{"compound": "PuTe", "space_group": "Fm-3m", "system": "(110) surface, 8.7 Å film", "method": "HSEsol", "computed bandgap energy [eV]": 0.00}